Q: What does r²SCAN + spin-orbit coupling give for SrBaAsH (P6_3mc)?
A: The VB spin splitting is 70 meV and the conduction-electron spin splitting is 23 meV.

Q: What does r²SCAN + spin-orbit coupling give for C3H7N2NaO5 (P212121)?
A: The VB spin splitting is 0.00 meV and the conduction-electron spin splitting is 0.00 meV.

Task: estimate the r²SCAN + spin-orbit coupling result for RaTe2 (I4/mcm).
Answer: VB spin splitting 0.00 meV, valence-band spin-splitting constant 0.00 eV Å, conduction-electron spin splitting 0.00 meV and linear spin-splitting coefficient of the conduction band 0.00 eV Å

Task: estimate the r²SCAN + spin-orbit coupling result for Bi2Pb3Se6 (R-3m).
Answer: VB spin splitting 0.00 meV, valence-band spin-splitting constant 0.00 eV Å, conduction-electron spin splitting 0.00 meV and linear spin-splitting coefficient of the conduction band 0.00 eV Å

Q: What does r²SCAN + spin-orbit coupling give for CdICl (P2_1/m)?
A: The VB spin splitting is 0.00 meV, the valence-band spin-splitting constant is 0.00 eV Å, the conduction-electron spin splitting is 0.00 meV and the linear spin-splitting coefficient of the conduction band is 0.00 eV Å.

Task: estimate the r²SCAN + spin-orbit coupling result for ZrSc2Ag2S6 (P-31m).
Answer: VB spin splitting 0.00 meV, valence-band spin-splitting constant 0.00 eV Å, conduction-electron spin splitting 0.00 meV and linear spin-splitting coefficient of the conduction band 0.00 eV Å

Task: estimate the r²SCAN + spin-orbit coupling result for Cs(UO2)2(C2O4)2(OH)·H2O (P2_1/m).
Answer: VB spin splitting 0.00 meV, valence-band spin-splitting constant 0.00 eV Å, conduction-electron spin splitting 0.00 meV and linear spin-splitting coefficient of the conduction band 0.00 eV Å

Q: What does r²SCAN + spin-orbit coupling give for Ti2PdS6 (P-1)?
A: The VB spin splitting is 0.00 meV, the valence-band spin-splitting constant is 0.00 eV Å, the conduction-electron spin splitting is 0.00 meV and the linear spin-splitting coefficient of the conduction band is 0.00 eV Å.

Task: estimate the r²SCAN + spin-orbit coupling result for NaSbBr2F4 (P4_2/m).
Answer: VB spin splitting 0.00 meV, valence-band spin-splitting constant 0.00 eV Å, conduction-electron spin splitting 0.00 meV and linear spin-splitting coefficient of the conduction band 0.00 eV Å

Task: estimate the r²SCAN + spin-orbit coupling result for Hf3Ba2S8 (C2/m).
Answer: VB spin splitting 0.00 meV, valence-band spin-splitting constant 0.00 eV Å, conduction-electron spin splitting 0.00 meV and linear spin-splitting coefficient of the conduction band 0.00 eV Å

Task: estimate the r²SCAN + spin-orbit coupling result for ordered In0.5Al0.5S (C2/m).
Answer: VB spin splitting 0.00 meV, valence-band spin-splitting constant 0.00 eV Å, conduction-electron spin splitting 0.00 meV and linear spin-splitting coefficient of the conduction band 0.00 eV Å

Task: estimate the r²SCAN + spin-orbit coupling result for LiK2SbS4 (I-42m).
Answer: VB spin splitting 0.00 meV and conduction-electron spin splitting 0.00 meV

Q: What does r²SCAN + spin-orbit coupling give for AuSr8P5 (I-4)?
A: The VB spin splitting is 33 meV and the conduction-electron spin splitting is 150 meV.

Task: estimate the r²SCAN + spin-orbit coupling result for ordered K0.5Li0.5BeAs (P-3m1).
Answer: VB spin splitting 0.00 meV, valence-band spin-splitting constant 0.00 eV Å, conduction-electron spin splitting 0.00 meV and linear spin-splitting coefficient of the conduction band 0.00 eV Å

Q: What does r²SCAN + spin-orbit coupling give for C11H19NO8 (P21)?
A: The VB spin splitting is 0.00 meV and the conduction-electron spin splitting is 0.00 meV.

Q: What does r²SCAN + spin-orbit coupling give for ThCsBS4 (P2_1/m)?
A: The VB spin splitting is 0.00 meV, the valence-band spin-splitting constant is 0.00 eV Å, the conduction-electron spin splitting is 0.00 meV and the linear spin-splitting coefficient of the conduction band is 0.00 eV Å.

Task: estimate the r²SCAN + spin-orbit coupling result for Nb6Ba11S28 (P1).
Answer: VB spin splitting 0.00 meV, conduction-electron spin splitting 0.00 meV and linear spin-splitting coefficient of the conduction band 0.07 eV Å

Q: What does r²SCAN + spin-orbit coupling give for Sc2Te3O9 (Pnma)?
A: The VB spin splitting is 0.00 meV, the valence-band spin-splitting constant is 0.00 eV Å, the conduction-electron spin splitting is 0.00 meV and the linear spin-splitting coefficient of the conduction band is 0.00 eV Å.

Task: estimate the r²SCAN + spin-orbit coupling result for C16H15ClN2O2S (P-1).
Answer: VB spin splitting 0.00 meV, valence-band spin-splitting constant 0.00 eV Å, conduction-electron spin splitting 0.00 meV and linear spin-splitting coefficient of the conduction band 0.00 eV Å

Task: estimate the r²SCAN + spin-orbit coupling result for Rb2GeOSeS (C2/m).
Answer: VB spin splitting 0.00 meV, valence-band spin-splitting constant 0.00 eV Å, conduction-electron spin splitting 0.00 meV and linear spin-splitting coefficient of the conduction band 0.00 eV Å

Task: estimate the r²SCAN + spin-orbit coupling result for In2Te2S (C2/m).
Answer: VB spin splitting 0.00 meV, valence-band spin-splitting constant 0.00 eV Å, conduction-electron spin splitting 0.00 meV and linear spin-splitting coefficient of the conduction band 0.00 eV Å

Q: What does r²SCAN + spin-orbit coupling give for HfTl2Br4Cl2 (C2/m)?
A: The VB spin splitting is 0.00 meV, the valence-band spin-splitting constant is 0.00 eV Å, the conduction-electron spin splitting is 0.00 meV and the linear spin-splitting coefficient of the conduction band is 0.00 eV Å.

Task: estimate the r²SCAN + spin-orbit coupling result for C10H15N3O4 (Pc).
Answer: VB spin splitting 0.00 meV and conduction-electron spin splitting 0.00 meV

Q: What does r²SCAN + spin-orbit coupling give for C8H8N4S (P-1)?
A: The VB spin splitting is 0.00 meV, the valence-band spin-splitting constant is 0.00 eV Å, the conduction-electron spin splitting is 0.00 meV and the linear spin-splitting coefficient of the conduction band is 0.00 eV Å.

Q: What does r²SCAN + spin-orbit coupling give for Cs4Cd2PbSn (Amm2)?
A: The VB spin splitting is 14 meV, the valence-band spin-splitting constant is 0.34 eV Å, the conduction-electron spin splitting is 15 meV and the linear spin-splitting coefficient of the conduction band is 0.34 eV Å.

Q: What does r²SCAN + spin-orbit coupling give for CaLiP3O9 (P-1)?
A: The VB spin splitting is 0.00 meV, the valence-band spin-splitting constant is 0.00 eV Å, the conduction-electron spin splitting is 0.00 meV and the linear spin-splitting coefficient of the conduction band is 0.00 eV Å.

Q: What does r²SCAN + spin-orbit coupling give for AuK6Cl5 (C2/m)?
A: The VB spin splitting is 0.00 meV, the valence-band spin-splitting constant is 0.00 eV Å, the conduction-electron spin splitting is 0.00 meV and the linear spin-splitting coefficient of the conduction band is 0.00 eV Å.

Q: What does r²SCAN + spin-orbit coupling give for C20H18CdN2O10 (P-1)?
A: The VB spin splitting is 0.00 meV, the valence-band spin-splitting constant is 0.00 eV Å, the conduction-electron spin splitting is 0.00 meV and the linear spin-splitting coefficient of the conduction band is 0.00 eV Å.

Task: estimate the r²SCAN + spin-orbit coupling result for Bi3Ra4NaO12 (Im-3m).
Answer: VB spin splitting 0.00 meV, valence-band spin-splitting constant 0.00 eV Å, conduction-electron spin splitting 0.00 meV and linear spin-splitting coefficient of the conduction band 0.00 eV Å

Task: estimate the r²SCAN + spin-orbit coupling result for CaRbAs (P4/nmm).
Answer: VB spin splitting 0.00 meV, valence-band spin-splitting constant 0.00 eV Å, conduction-electron spin splitting 0.00 meV and linear spin-splitting coefficient of the conduction band 0.00 eV Å

Q: What does r²SCAN + spin-orbit coupling give for AlRbF4 (P4/mmm)?
A: The VB spin splitting is 0.00 meV, the valence-band spin-splitting constant is 0.00 eV Å, the conduction-electron spin splitting is 0.00 meV and the linear spin-splitting coefficient of the conduction band is 0.00 eV Å.

Task: estimate the r²SCAN + spin-orbit coupling result for C19H10BrCl3O (P-1).
Answer: VB spin splitting 0.00 meV, valence-band spin-splitting constant 0.00 eV Å, conduction-electron spin splitting 0.00 meV and linear spin-splitting coefficient of the conduction band 0.00 eV Å